First-principles data

formula & system & functional & remark & result \\
\hline
clean Si(100)-p(2×2) with buckled dimers & one impact of a neutral 25 eV Ar atom, 30° off-normal incidence, trajectory 0.69 Å from an outermost Si and 1.27 Å from Si 1.4 Å beneath the top, 0 K substrate, depths referenced to the uppermost host atom, positive downward, negative above it & r2SCAN molecular dynamics & one trajectory, not a mean & kinetic energy of the slab (at 470.5 fs) 6.12 eV \\
clean Si$_{0.5}$Ge$_{0.5}$(100)-p(2×2) surface with buckled dimers & one impact of a neutral 50 eV Ar atom, incident at 55° from the normal, on a line that passes 0.66 Å from Si 3.0 Å below the top and 1.91 Å from Si 1.8 Å below the top, slab at 0 K, depths below the host's highest atom, negative above it & r2SCAN molecular dynamics & one trajectory, not a mean & kinetic energy of the slab (at 26.1 fs) 0.05 eV; kinetic energy of the slab (at 30.3 fs) 0.10 eV; kinetic energy of the slab (at 48.3 fs) 4.28 eV; kinetic energy of the slab (at 66.1 fs) 17.24 eV; kinetic energy of the slab (at 116.9 fs) 22.91 eV; kinetic energy of the slab (at 176.5 fs) 14.87 eV \\
pristine W(100) & one impact of a neutral 15 eV He atom, θ = 0° from the surface normal, impact parameter b = 1.18 Å (W, top layer) and 1.37 Å (W, depth 1.5 Å), T$_{slab}$ = 0 K, depth = 0 at the topmost host atom, negative above & r2SCAN molecular dynamics & one trajectory, not a mean & kinetic energy of the slab (at 436.4 fs) 2.27 eV \\
pristine MgO(100) & one impact of a neutral 25 eV H atom, incident along the normal, aimed at a point 0.1 Å from the highest Mg atom, on a line that passes 0.10 Å from Mg at the top and 0.09 Å from O 2.1 Å below the top, slab at 0 K, depths below the host's highest atom, negative above it & r2SCAN molecular dynamics & the pseudopotentials make the closest collision's repulsion too high; one trajectory, not a mean & kinetic energy of the slab (at 5.6 fs) 3.15 eV; kinetic energy of the slab (at 6.6 fs) 3.41 eV; kinetic energy of the slab (at 7.6 fs) 3.32 eV; kinetic energy of the slab (at 8.5 fs) 3.20 eV; kinetic energy of the slab (at 9.5 fs) 3.03 eV; kinetic energy of the slab (at 51 fs) 1.81 eV \\